crystal, space group, system, theory, remark, result
Mg(H2PO4)2·2H2O, P21/c, holes, HSE06 + spin-orbit coupling, "The holes are so heavy that they may hop rather than move in bands, which the calculation assumes", Seebeck coefficient at 300 K (doping 1e+18 per cm³) 796 μV/K; Seebeck coefficient at 300 K (doping 1e+19 per cm³) 597 μV/K; Seebeck coefficient at 300 K (doping 1e+20 per cm³) 399 μV/K; Seebeck coefficient at 300 K (doping 1e+21 per cm³) 200 μV/K
BeB2C2, "Pmmn, orthorhombic", -, DFT-r2SCAN, -, rms displacement along one axis at 298 K (Be) 0.077 Å; rms displacement along one axis at 298 K (B) 0.059 Å; rms displacement along one axis at 298 K (C) 0.059 Å
Ca2TeO5, C2/c, at 300 K, DFT-r2SCAN, -, cubic forces at classical thermal displacements percent of harmonic 14; four phonon percent of heat carrying phonons scattering 6; tunnelling percent of conductivity 9
La2Sb, "I4/mmm, tetragonal", -, r2SCAN+rVV10, -, magnetic moment 0.27 μB/atom